Ti₂MoWGe₄Si₄ (C222) was studied in PBEsol, where its density of states within about 0.4 eV of the Fermi level equals 0.408 states/eV per atom, its shear modulus (Hill average) equals 108.8 GPa, its Young's modulus (Hill average) equals 268.0 GPa, its highest zone-centre vibration of the computed cell equals 395.5 cm⁻¹, its energy of mixing from TiWGe2Si2 and TiMoGe2Si2 in the F222 structure equals -0.268 meV/atom and its Poisson's ratio (Hill average) equals 0.232.

Within optB88-vdW, TiNi₄ (I4/m) is found to have a density of states within about 0.4 eV of the Fermi level of 1.221 states/eV per atom.